Calculated properties

According to r2SCAN, an O atom (neighbours Zn at 1.85 Å (which has 4 O), In at 2.11 Å (4 O), In at 2.15 Å (6 O); 2.87 Å from the defect) at an O vacancy (charge +1; the missing O was bonded to 2 In and 1 Ga; nearest metals In at 1.9 Å, In at 2.2 Å, Ga at 2.9 Å, Ga at 3.2 Å and Zn at 3.2 Å) in amorphous InGaZnO4 of low density (5.53 g/cm³) (remark: a learned potential made the glass; this form is never the stable one in HSE06) has a local s spin magnetization inside the PAW sphere of 0.007 electrons and an on-site p spin magnetisation within the PAW radius of 0.062 electrons.